Computed values

HISS gives an N vacancy plus H close to the interface between SiO2 and the (1-100) face of GaN (distance from interface 1 into the GaN: 0.5 Å) (remark: one site in one model; the passivant doesn't stay bonded at the defect; not checked against measurements) an E_b(H) at constant q = -1 (vs. free H atom, E_b > 0 means bound) of 2.20 eV.
HSE06 gives H added to a Ga vacancy near the interface of amorphous HfO2 on amorphous InGaZnO4 (z = 1.0 Å into amorphous InGaZnO4, with z = 0 at interface 1) (remark: one site in one model; includes a wider rearrangement of the stack; an unsure charge correction; a broken-symmetry spin state; not checked against measurements) an E_b(H) at constant q = +4 (vs. free H atom, E_b > 0 means bound) of 4.87 eV, an energy required to remove the H atom to a free atom, with the Fermi level at the VBM of amorphous InGaZnO4 of 4.87 eV and a H binding energy with E_F at midgap of a-InGaZnO4 (free-atom reference, positive = bound) of 4.78 eV.
HISS gives an N dangling-bond site backed by two Si with H added, close to the Si3N4/polar-GaN interfaces (3.3 Å inside the a-Si3N4 layer, measured from interface 1 with the Ga-face (0001) of GaN) (remark: one site in one model; a lower structure may be missing; a form with H as a separate proton is probably lower; not checked against measurements) an E_b(H) at constant q = 0 (vs. free H atom, E_b > 0 means bound) of 4.86 eV and an E_b vs. free H atom (E_F = E_V of GaN, positive when bound) of 4.54 eV.
r²SCAN gives oxygen vacancy with incorporated hydrogen near the interface of amorphous HfO2 on amorphous SiO2, model 2 (z = 0.3 Å into amorphous HfO2, with z = 0 at interface 1) (remark: one site in one model; not checked against measurements) an E_b(H) at constant q = +1 (vs. free H atom, E_b > 0 means bound) of 4.02 eV, an E_b(H) at constant q = 0 (vs. free H atom, E_b > 0 means bound) of 1.92 eV and a detachment energy of hydrogen as a free atom when the Fermi level lies at the conduction band edge of amorphous HfO2 of 3.22 eV.